Computed values

tetragonal Hf₂Ni₉As in No. 123, P dopant on an As site, 1 of 4 replaced by GGA-PBEsol => substitution energy -0.4 eV
Sc8GeAs5 in I-4, Lu substituting for Sc (site 2 of 2), 1 in 16 by r2SCAN+SOC (remark: doubtful: it includes the strain energy of another functional's geometry) => substitution energy 0.1 eV
orthorhombic Ti₅VN₃ in No. 65, O dopant on a N site (site 4 of 4), 1 of 12 replaced by r²SCAN => substitution energy -1.5 eV
monoclinic Ga₅P₄Sb in No. 8, Cd dopant on a Ga site (site 3 of 5), 1 of 15 replaced by HSE (remark: doubtful: it includes the strain energy of another functional's geometry) => substitution energy 1.1 eV
B11 TiAg, Cu dopant on an Ag site, 1 of 16 replaced by r2SCAN+rVV10 => substitution energy 0.2 eV
orthorhombic MnFe₄B₂P in No. 69, Re dopant on a Mn site, 1 of 4 replaced by r²SCAN (remark: doubtful) => substitution energy 1.4 eV
LiTaO3 in Cmcm, Mo substituting for Ta, 1 in 6 by r2SCAN+rVV10 (remark: doubtful: it includes the strain energy of another functional's geometry) => substitution energy 3.3 eV
hexagonal HfNiGa in No. 189, Li dopant on a Ga site, 1 of 9 replaced by r2SCAN+SOC (remark: doubtful: it includes the strain energy of another functional's geometry) => substitution energy 1.6 eV
monoclinic K₂AcBiSe₄ in No. 10, La dopant on an Ac site, 1 of 4 replaced by GGA-PBEsol => substitution energy -0.1 eV
palmierite-type Ba₃Nb₂O₈, As dopant on a Nb site, 1 of 4 replaced by r²SCAN (remark: doubtful: it includes the strain energy of another functional's geometry) => substitution energy 4.4 eV
tetragonal Sn₂TiO₄ in No. 135, Lu dopant on a Ti site, 1 of 4 replaced by HSE => substitution energy 0.7 eV
Heusler LiRhGa₂, Ir dopant on a Rh site, 1 of 8 replaced by HSE => substitution energy 0.3 eV
monoclinic Ga₃AlAs₄ in No. 4, Zn dopant on a Ga site (site 3 of 3), 1 of 12 replaced by r²SCAN => substitution energy 0.5 eV
triclinic La₆IrP₂Se₃ in No. 2, Cl dopant on a Se site (site 2 of 2), 1 of 9 replaced by SevenNet-0 (machine-learned potential) => substitution energy 0.1 eV
hexagonal GST-147, Re dopant on a Sb site (site 1 of 2), 1 of 12 replaced by SevenNet-l3i5 (machine-learned potential) (remark: doubtful: it includes the strain energy of another functional's geometry) => substitution energy 1.3 eV
orthorhombic Ti₆MoCo₅ in No. 71, Hf dopant on a Ti site (8-fold site), 1 of 12 replaced by GGA-PBEsol => substitution energy 0.3 eV